Computed values

| Formula | Case | Functional | Remark | Result |
|---|---|---|---|---|
| pair of neutral Ar and Te atoms in vacuum | spin treatment: unrestricted, state: lowest found | scalar-relativistic Hartree-Fock | unlike r2SCAN's | net number of unpaired spins (0.9 Å apart) 0.00; net number of unpaired spins (2.4 Å apart) 2 |
| pair of neutral Na and Nb atoms in vacuum | spin treatment: unrestricted, state: lowest found | scalar-relativistic PBE0 | unlike r2SCAN's | net number of unpaired spins (0.2 Å apart) 0.00; net number of unpaired spins (1.1 Å apart) 0.00; net number of unpaired spins (2 Å apart) 4; net number of unpaired spins (2.2 Å apart) 4; net number of unpaired spins (2.4 Å apart) 4 |
| an isolated pair of neutral Fe and Ta atoms | lowest electronic state found, spin-unrestricted | scalar-relativistic r2SCAN | - | net number of unpaired spins (0.7 Å apart) 3; net number of unpaired spins (0.8 Å apart) 1; net number of unpaired spins (0.9 Å apart) 1; net number of unpaired spins (1 Å apart) 1; net number of unpaired spins (1.1 Å apart) 1; net number of unpaired spins (1.2 Å apart) 1 |
| pair of neutral Cr and Br atoms in vacuum | spin treatment: unrestricted, state: lowest found | scalar-relativistic LDA | unlike r2SCAN's | net number of unpaired spins (1 Å apart) 1; net number of unpaired spins (1.2 Å apart) 3; net number of unpaired spins (1.3 Å apart) 3; net number of unpaired spins (1.4 Å apart) 3 |
| pair of neutral Zn and Lu atoms in vacuum | spin treatment: unrestricted, state: lowest found | scalar-relativistic LDA | unlike r2SCAN's | net number of unpaired spins (0.4 Å apart) 1; net number of unpaired spins (0.45 Å apart) 1; net number of unpaired spins (2 Å apart) 1 |
| pair of neutral H and As atoms in vacuum | spin treatment: unrestricted, state: lowest found | scalar-relativistic r2SCAN | - | net number of unpaired spins (0.05 Å apart) 2; net number of unpaired spins (0.07 Å apart) 2; net number of unpaired spins (0.1 Å apart) 2; net number of unpaired spins (0.125 Å apart) 2; net number of unpaired spins (0.15 Å apart) 2; net number of unpaired spins (0.2 Å apart) 2 |
| atomic La (isolated, charge 0) | lowest-energy spin-unrestricted solution found | scalar-relativistic r2SCAN | r2SCAN's free La atom has a configuration that isn't the lowest in CCSD(T) | net number of unpaired spins 3; highest occupied orbital energy -2.94 eV |
| pair of neutral Sc and Y atoms in vacuum | spin treatment: unrestricted, state: lowest found | scalar-relativistic CCSD(T) | unlike r2SCAN's | net number of unpaired spins (0.8 Å apart) 0.00; net number of unpaired spins (1.6 Å apart) 0.00; net number of unpaired spins (2.2 Å apart) 0.00 |
| an isolated pair of neutral Si and Ar atoms | lowest electronic state found, spin-unrestricted | scalar-relativistic r2SCAN | spin-contaminated, so the true ground state's may differ | net number of unpaired spins (0.45 Å apart) 0.00; net number of unpaired spins (0.5 Å apart) 0.00; net number of unpaired spins (0.6 Å apart) 0.00; net number of unpaired spins (0.7 Å apart) 0.00; net number of unpaired spins (0.8 Å apart) 0.00 |
| pair of neutral V and Se atoms in vacuum | spin treatment: unrestricted, state: lowest found | scalar-relativistic CCSD(T) | less sure, as one determinant describes the pair poorly; unlike r2SCAN's | net number of unpaired spins (1.2 Å apart) 3 |
| pair of neutral Ar and V atoms in vacuum | spin treatment: unrestricted, state: lowest found | scalar-relativistic Hartree-Fock | unlike r2SCAN's | net number of unpaired spins (2.6 Å apart) 3; net number of unpaired spins (2.8 Å apart) 3 |
| an isolated pair of neutral He and Re atoms | lowest electronic state found, spin-unrestricted | scalar-relativistic CCSD(T) | unlike r2SCAN's | net number of unpaired spins (1 Å apart) 1 |
| an isolated pair of neutral Cl and Sn atoms | lowest electronic state found, spin-unrestricted | scalar-relativistic r2SCAN | - | net number of unpaired spins (2 Å apart) 1; net number of unpaired spins (2.2 Å apart) 1 |
| pair of neutral Na and Cd atoms in vacuum | spin treatment: unrestricted, state: lowest found | scalar-relativistic r2SCAN | - | net number of unpaired spins (1.8 Å apart) 1; net number of unpaired spins (2 Å apart) 1; net number of unpaired spins (2.2 Å apart) 1; net number of unpaired spins (2.4 Å apart) 1; net number of unpaired spins (2.6 Å apart) 1; net number of unpaired spins (2.8 Å apart) 1 |
| pair of neutral Sc and Xe atoms in vacuum | spin treatment: unrestricted, state: lowest found | scalar-relativistic MP2 | unlike r2SCAN's | net number of unpaired spins (1 Å apart) 1; net number of unpaired spins (1.2 Å apart) 3 |
| pair of neutral V and Ag atoms in vacuum | spin treatment: unrestricted, state: lowest found | scalar-relativistic r2SCAN | - | net number of unpaired spins (0.25 Å apart) 2; net number of unpaired spins (0.3 Å apart) 0.00; net number of unpaired spins (0.35 Å apart) 0.00; net number of unpaired spins (0.4 Å apart) 2; net number of unpaired spins (0.45 Å apart) 2; net number of unpaired spins (0.5 Å apart) 2 |